Simulation summary

TiPtSSe₃ (space group No. 6), +0.75% biaxial strain in the (100) plane by rVV10 → near-Fermi-level density of states (DOS, window half-width ≈ 0.2 eV) 0.120 states/eV per atom, E_strained − E_unstrained 1.018 meV per atom, mean biaxial stress (tension positive) 0.970 GPa
LaCaSi₄ (space group No. 164), on the lattice of SrCaSi4 by HSE06 → near-Fermi-level density of states (DOS, window half-width ≈ 0.2 eV) 0.293 states/eV per atom
Co₂NiAl₃ (space group No. 12), -1.5% biaxial strain in the (001) plane by BEEF-vdW → near-Fermi-level density of states (DOS, window half-width ≈ 0.2 eV) 0.448 states/eV per atom, E_strained − E_unstrained 4.357 meV per atom, mean biaxial stress (tension positive) -3.799 GPa
Co₃Si (space group No. 194), +2.4% uniaxial strain along [0001], other dimensions held by HISS → near-Fermi-level density of states (DOS, window half-width ≈ 0.2 eV) 0.449 states/eV per atom, E_strained − E_unstrained 9.655 meV per atom, uniaxial stress (tension positive) 12.93 GPa